Simulation summary

Crystal, Symmetry, Case, Method, Remark, Isotropic hyperfine parameter a for ²⁷Al [MHz], ²⁷Al anisotropic hyperfine constant b (A∥ = a + 2b) [MHz]
wurtzite AlN, -, "Ti–Be complex (TiAl–BeAl), charge -1, spin 1/2, about Cs symmetry, nucleus: Al with 4 N at 1.88 to 1.90 Å, 2.94 Å from the atom with the most spin, mean of 2 alike", PBEsol on HSE06 geometries, the isotropic part lacks core polarization, 17.5, 0.47
α-Al2O3, R-3c, "Ga on Al's site next to Ge on Al's site, charge 0, spin 1/2, about C3 symmetry, nucleus: Al with 6 O at 1.84 to 1.98 Å, 3.59 Å from the atom with the most spin, mean of 3 alike", DD-PBE0 on HSE06 geometries, this charge is never the stable one; the isotropic part lacks core polarization, 6.10, 0.61